First-principles data

| compound | symmetry | system | method | remark | result | lab value |
|---|---|---|---|---|---|---|
| Ag₂AlBSe₄ | I4̄, No. 82 | - | r2SCAN+rVV10 | - | max. principal κL (300 K, BTE, r2SCAN) 0.79 W m-1 K-1 | - |
| (110)-oriented Ag₂GaAlS₄ surface | I4̄, No. 82 | - | r2SCAN+rVV10 | - | surface energy σ 0.65 J/m2 | - |
| BaAu10Pb | I41/amd | - | r²SCAN | - | total magnetic moment per atom 0.00 μB/atom | - |
| (100)-oriented MnNi₇ surface | Fm3̄m, No. 225 | - | r²SCAN | - | surface energy σ 2.48 J/m2 | - |
| NiGeSb | P2₁/c, No. 14 | - | r2SCAN+rVV10 | - | principal plasma energy ratio ħω_p,mid/ħω_p,max 0.99; flat-surface solar absorptance 40 %; T_vis (daylight, 10 nm thick film) 12 %; −ε′/ε″ (633 nm) 0.00; R(633 nm) 61 %; ΔR between polarizations at 633 nm 8 points | - |
| Ge₃AsP₂ | C2/m, No. 12 | - | perturbation theory (r2SCAN) | - | high-frequency dielectric constant ε∞ used in the AMSET calculation 9.7 | - |
| Na2AuSb | Cmcm | - | AMSET without the carriers' screening of phonons (r2SCAN's bands fitted to HSE06's, with spin-orbit coupling) | - | μe (AMSET, 600 K) 78 cm² V⁻¹ s⁻¹; AMSET-calculated power factor (PF) at 600 K, maximised over electron concentration 16.3 μW/(cm K²); AMSET-predicted Seebeck coefficient α at 600 K for 10¹⁹ cm⁻³ electron doping -295 μV K⁻¹; maximum n-type thermoelectric figure of merit at 600 K for an assumed κL 0.62; AMSET-calculated n-type mobility at 600 K along the axis with the second-highest mobility 30 cm² V⁻¹ s⁻¹; inverse electron lifetime due to polar phonons in the impurity-free crystal at 600 K 90.2 per ps | - |
| Al₂SiTe | I4̄2d, No. 122 | - | Boltzmann equation in r2SCAN | - | fraction of the phonon thermal conductivity carried by interband tunneling at room temperature (r2SCAN BTE) 0.67 %; κL anisotropy (max/min) at room temperature from the r²SCAN phonon BTE 1.09; worst-direction phonon thermal conductivity kph at room temperature (Boltzmann transport, r2SCAN) 14.81 W m-1 K-1; mode-averaged phonon linewidth normalized by frequency at room temperature with the r2SCAN meta-GGA 0.7 %; directionally averaged lattice thermal conductivity κL at room temperature from the r2SCAN phonon BTE 15.74 W m-1 K-1 | - |
| Ba2Ir3O8 | C2/m | - | r²SCAN | - | theoretical density 8.27 g cm⁻³; decomposition energy ΔEd (compound minus competing phases) 42 meV per atom; atomisation energy per atom 5.29 eV per atom | - |
| AlSnF5 | Immm | (031) surface | r2SCAN+rVV10 | - | surface energy σ 0.32 J/m2 | - |
| CdGaSbTe | R3m, No. 160 | - | phonons at Γ and the response to a field (r2SCAN+rVV10) | - | low-frequency dielectric constant used as input to AMSET 14.5; effective polar-mode energy Epo 22 meV | - |
| Bi₅In₂O₁₂ | C2/m, No. 12 | - | r²SCAN | the magnetic order is undecided | maximum local magnetic moment 0.15 μB; magnetisation μ0M 0.04 T; absolute value of the spin polarization at EF 56 %; ferromagnetic stabilization energy relative to the lowest competing magnetic order 0.0 meV per magnetic atom | - |
| CaCrO3 | Pnma | transition: Néel | HSE06 fit to orders, Monte Carlo | - | Néel temperature from HSE06 energy mapping 76 K | Néel temperature = 90 K (perovskite) |
| Bi₂CdO₂Se₂ | P4₂/nmc, No. 137 | - | r2SCAN's bands fitted to HSE06's (with spin-orbit coupling) | - | input bandgap (HSE06+SOC) 1.52 eV | - |
| Sc₅Hf₅Ge₆ | Amm2, No. 38 | - | r²SCAN | - | principal plasma energy ratio ħω_p,mid/ħω_p,max 0.88; flat-surface solar absorptance 49 %; T_vis (daylight, 10 nm thick film) 21 %; −ε′/ε″ (633 nm) 0.00; R(633 nm) 48 %; ΔR between polarizations at 633 nm 9 points | - |
| Nb₅Bi | Cmmm, No. 65 | - | r²SCAN | - | theoretical density 9.80 g cm⁻³; decomposition energy ΔEd (compound minus competing phases) 55 meV per atom; atomisation energy per atom 5.72 eV per atom; density of states at the Fermi level 0.76 per eV per atom | - |